Computed values

## Cl_S-doped cubic ZnS (F-43m) at 1.56% S-site occupancy (4.0×10^20 cm^-3), periodic charge-neutral doping, pristine r2SCAN lattice constants, SOC not included
TASK on r2SCAN geometries results
remark: not checked against measurements
shift of the valence band edge on doping (aligned at the host's cores): -0.023 eV
spectral weight kept by the valence band edge: 97 %
share of the valence band edge on Cl: 0.2 %
shift of the conduction band edge on doping (aligned at the host's cores): -0.074 eV
spectral weight kept by the conduction band edge: 98 %
share of the conduction band edge on Cl: 1.1 %

## Zn$_{2}$SnO$_{4}$ (P$_{4122}$) with 6.25% of the O sites occupied by F (3.1×10²¹ cm⁻³), supercell with periodic neutral dopants, first shell 3 Zn and 1 Sn, lattice vectors of the undoped host (r2SCAN), local symmetry 1, scalar-relativistic (no SOC)
LAK on r2SCAN geometries results
remark: not checked against measurements; another form is close in energy, and other methods may prefer it
shift of the valence band edge on doping (aligned at the host's cores): -0.036 eV
spectral weight kept by the valence band edge: 83 %
share of the valence band edge on F: 0.0 %
shift of the conduction band edge on doping (aligned at the host's cores): -0.250 eV
spectral weight kept by the conduction band edge: 98 %
share of the conduction band edge on F: 1.6 %

## heavily doped GaSb (F-43m) with 3.12% substitution of Sb by Se ([Se] = 5.5×10²⁰ cm⁻³), periodic doping, neutral charge state, lattice vectors held at pristine r2SCAN+rVV10 values, SOC off
TASK on r2SCAN geometries results
remark: not checked against measurements
shift of the valence band edge on doping (aligned at the host's cores): -0.082 eV
spectral weight kept by the valence band edge: 97 %
share of the valence band edge on Se: 1.2 %
shift of the conduction band edge on doping (aligned at the host's cores): -0.144 eV
spectral weight kept by the conduction band edge: 96 %
share of the conduction band edge on Se: 2.6 %

## tin-doped Si$_{3}$Ge (P-4m2) containing 3.8×10²⁰ cm⁻³ of substitutional Sn_Si (1.04% of that sublattice), ordered alloy, periodic neutral dopants, site beside 2 Si and 2 Ge, undoped r2SCAN lattice, site symmetry mm2, no SOC
DFT (r2SCAN) results
remark: not checked against measurements; another form is close in energy, and other methods may prefer it
shift of the valence band edge on doping (aligned at the host's cores): 0.020 eV
spectral weight kept by the valence band edge: 98 %
share of the valence band edge on Sn: 2.2 %
shift of the conduction band edge on doping (aligned at the host's cores): 0.000 eV
spectral weight kept by the conduction band edge: 99 %
share of the conduction band edge on Sn: 0.7 %

## heavily vanadium-doped β-Ga$_{2}$O$_{3}$ (C2/m) with dopants occupying 8.33% of the gallium sites (3.2×10²¹ atoms/cm³), neutral dopant in a periodic supercell, site coordinated by 6 O, undoped r2SCAN lattice parameters, without SOC
LAK on r2SCAN geometries results
remark: not checked against measurements
shift of the valence band edge on doping (aligned at the host's cores): -0.027 eV
spectral weight kept by the valence band edge: 98 %
share of the valence band edge on V: 0.3 %
spin splitting of the valence band edge (minority minus majority): 0.006 eV
shift of the conduction band edge on doping (aligned at the host's cores): 0.223 eV
spectral weight kept by the conduction band edge: 88 %

## InSb (F-43m) with C on 1.56% of the Sb sites (2.3×10²⁰ cm⁻³), periodic array of neutral dopants, at the undoped r2SCAN+rVV10 lattice, no spin-orbit coupling
LAK on r2SCAN geometries results
remark: not checked against measurements
shift of the valence band edge on doping (aligned at the host's cores): 0.008 eV
spectral weight kept by the valence band edge: 98 %
share of the valence band edge on C: 0.6 %
shift of the conduction band edge on doping (aligned at the host's cores): -0.132 eV
spectral weight kept by the conduction band edge: 87 %
share of the conduction band edge on C: 1.9 %

## cubic BN (F-43m) doped with C on 3.12% of the N sites (2.7×10²¹ cm⁻³), periodic dopant array, charge state q = 0, cell fixed to the undoped r2SCAN lattice, local symmetry -43m, no SOC
TASK on r2SCAN geometries results
remark: not checked against measurements; another form is close in energy, and other methods may prefer it
shift of the valence band edge on doping (aligned at the host's cores): 0.380 eV
spectral weight kept by the valence band edge: 84 %
share of the valence band edge on C: 11 %
shift of the conduction band edge on doping (aligned at the host's cores): 0.117 eV
spectral weight kept by the conduction band edge: 99 %
share of the conduction band edge on C: 0.9 %

## cubic ZnS (F-43m) with Br on 3.12% of the S sites (8.0×10²⁰ cm⁻³), periodic array of neutral dopants, at the undoped r2SCAN lattice, no spin-orbit coupling
DFT (r2SCAN) results
remark: not checked against measurements
shift of the valence band edge on doping (aligned at the host's cores): -0.051 eV
spectral weight kept by the valence band edge: 97 %
share of the valence band edge on Br: 0.9 %
shift of the conduction band edge on doping (aligned at the host's cores): -0.063 eV
spectral weight kept by the conduction band edge: 99 %
share of the conduction band edge on Br: 1.1 %

## heavily doped Si (Fd-3m) with Ti substituting for 1.56% of the host atoms (7.7×10²⁰ cm⁻³), periodic charge-neutral doping, pristine r2SCAN lattice constants, SOC not included
TASK on r2SCAN geometries results
remark: not checked against measurements
shift of the valence band edge on doping (aligned at the host's cores): -0.108 eV
spectral weight kept by the valence band edge: 91 %
share of the valence band edge on Ti: 12 %
shift of the conduction band edge on doping (aligned at the host's cores): -0.130 eV
spectral weight kept by the conduction band edge: 57 %
share of the conduction band edge on Ti: 51 %

## As-doped InGaZnO$_{4}$ (R3m, 11.1% of Zn sites substituted, 1.4×10²¹ cm⁻³), structure with Ga and Zn occupying different layers, periodically repeated neutral dopant, undoped r2SCAN lattice parameters, site symmetry 1, scalar-relativistic
DFT (r2SCAN) results
remark: not checked against measurements; another form is close in energy, and other methods may prefer it
shift of the valence band edge on doping (aligned at the host's cores): 0.004 eV
spectral weight kept by the valence band edge: 54 %
share of the valence band edge on As: 0.3 %
shift of the conduction band edge on doping (aligned at the host's cores): 0.271 eV
spectral weight kept by the conduction band edge: 73 %
share of the conduction band edge on As: 6.8 %

## heavily doped AlSb (F-43m) with 1.56% substitution of Al by Sn ([Sn] = 2.7×10²⁰ cm⁻³), periodic doping, neutral charge state, lattice vectors held at pristine r2SCAN+rVV10 values, SOC off
LAK on r2SCAN geometries results
remark: not checked against measurements
shift of the valence band edge on doping (aligned at the host's cores): -0.010 eV
spectral weight kept by the valence band edge: 100 %
share of the valence band edge on Sn: 0.5 %
spin splitting of the valence band edge (minority minus majority): 0.004 eV
shift of the conduction band edge on doping (aligned at the host's cores): -0.031 eV
spectral weight kept by the conduction band edge: 59 %

## heavily doped AlSb (F-43m) with 3.12% substitution of Sb by O ([O] = 5.4×10²⁰ cm⁻³), q = 0 dopants in a periodic supercell, undoped-host r2SCAN+rVV10 lattice parameters, 3m site symmetry, scalar-relativistic
HSE06 on r2SCAN geometries results
remark: not checked against measurements
shift of the valence band edge on doping (aligned at the host's cores): -0.043 eV
spectral weight kept by the valence band edge: 76 %
share of the valence band edge on O: 0.6 %
spin splitting of the valence band edge (minority minus majority): 0.027 eV
shift of the conduction band edge on doping (aligned at the host's cores): 0.017 eV
spectral weight kept by the conduction band edge: 81 %

## GaAlAs2 (P-4m2) with C on 3.12% of the Ga sites (3.4×10²⁰ cm⁻³), ordered alloy, periodic array of neutral dopants, at the undoped r2SCAN lattice, no spin-orbit coupling
DFT (r2SCAN) results
remark: not checked against measurements
shift of the valence band edge on doping (aligned at the host's cores): -0.004 eV
spectral weight kept by the valence band edge: 98 %
share of the valence band edge on C: 0.2 %
shift of the conduction band edge on doping (aligned at the host's cores): 0.026 eV
spectral weight kept by the conduction band edge: 78 %
share of the conduction band edge on C: 1.0 %

## GaAlAs2 (P-4m2) with Si on 3.12% of the Al sites (3.4×10²⁰ cm⁻³), ordered alloy, periodic array of neutral dopants, at the undoped r2SCAN lattice, no spin-orbit coupling
DFT (r2SCAN) results
remark: not checked against measurements
shift of the valence band edge on doping (aligned at the host's cores): -0.020 eV
spectral weight kept by the valence band edge: 99 %
share of the valence band edge on Si: 0.1 %
shift of the conduction band edge on doping (aligned at the host's cores): -0.036 eV
spectral weight kept by the conduction band edge: 97 %
share of the conduction band edge on Si: 0.8 %

## arsenic-doped Si$_{3}$Ge (P-4m2) containing 3.8×10²⁰ cm⁻³ of substitutional As_Si (1.04% of that sublattice), ordered alloy, periodic neutral dopants, site beside 2 Si and 2 Ge, undoped r2SCAN lattice, site symmetry mm2, no SOC
HSE06 on r2SCAN geometries results
remark: not checked against measurements; another form is close in energy, and other methods may prefer it
shift of the valence band edge on doping (aligned at the host's cores): -0.023 eV
spectral weight kept by the valence band edge: 99 %
share of the valence band edge on As: 0.6 %
shift of the conduction band edge on doping (aligned at the host's cores): -0.042 eV
spectral weight kept by the conduction band edge: 99 %
share of the conduction band edge on As: 1.1 %

## 2H-WS2 (P63/mmc) with Ge on 2.08% of the S sites (7.7×10²⁰ cm⁻³), bulk layered crystal, periodic array of neutral dopants, at the undoped r2SCAN+rVV10 lattice, site symmetry 3m, no spin-orbit coupling
TASK on r2SCAN+rVV10 geometries results
remark: not checked against measurements; another form is close in energy, and other methods may prefer it
shift of the valence band edge on doping (aligned at the host's cores): 0.070 eV
spectral weight kept by the valence band edge: 92 %
share of the valence band edge on Ge: 3.1 %
spin splitting of the valence band edge (minority minus majority): 0.079 eV
shift of the conduction band edge on doping (aligned at the host's cores): 0.010 eV
spectral weight kept by the conduction band edge: 98 %

## γ-InSe (R3m) with As on 3.12% of the Se sites (5.3×10²⁰ cm⁻³), bulk layered crystal, periodic array of neutral dopants, site beside 3 In (in its layer's lower half, along z), at the undoped r2SCAN+rVV10 lattice, site symmetry 3m, no spin-orbit coupling
TASK on r2SCAN+rVV10 geometries results
remark: not checked against measurements; another form is close in energy, and other methods may prefer it
shift of the valence band edge on doping (aligned at the host's cores): 0.149 eV
spectral weight kept by the valence band edge: 89 %
share of the valence band edge on As: 8.6 %
shift of the conduction band edge on doping (aligned at the host's cores): 0.056 eV
spectral weight kept by the conduction band edge: 99 %
share of the conduction band edge on As: 1.2 %

## cubic ZnS (F-43m) doped with I on 6.25% of the S sites (1.6×10²¹ cm⁻³), periodic charge-neutral doping, pristine r2SCAN lattice constants, SOC not included
DFT (r2SCAN) results
remark: not checked against measurements
shift of the valence band edge on doping (aligned at the host's cores): -0.030 eV
spectral weight kept by the valence band edge: 95 %
share of the valence band edge on I: 5.5 %
shift of the conduction band edge on doping (aligned at the host's cores): -0.147 eV
spectral weight kept by the conduction band edge: 73 %
share of the conduction band edge on I: 0.5 %

## bulk GaN (P63mc) in which titanium occupies 2.78% of the gallium positions (impurity density 1.2×10²¹ cm⁻³), periodic neutral dopants, r2SCAN lattice of the undoped material, dopant site symmetry m, SOC not included
TASK on r2SCAN geometries results
remark: not checked against measurements; another form is close in energy, and other methods may prefer it; dopant states pin the Fermi level, so the carrier count is an estimate
shift of the valence band edge on doping (aligned at the host's cores): -0.063 eV
spectral weight kept by the valence band edge: 94 %
share of the valence band edge on Ti: 0.6 %
spin splitting of the valence band edge (minority minus majority): 0.003 eV
shift of the conduction band edge on doping (aligned at the host's cores): 0.051 eV
spectral weight kept by the conduction band edge: 98 %

## F-43m GaAs with [Sb_As] = 1.4×10²¹ cm⁻³ (6.25% of As sites), periodic charge-neutral doping, pristine r2SCAN lattice constants, SOC not included
DFT (r2SCAN) results
remark: not checked against measurements
shift of the valence band edge on doping (aligned at the host's cores): 0.079 eV
spectral weight kept by the valence band edge: 97 %
share of the valence band edge on Sb: 10 %
shift of the conduction band edge on doping (aligned at the host's cores): 0.087 eV
spectral weight kept by the conduction band edge: 94 %
share of the conduction band edge on Sb: 1.8 %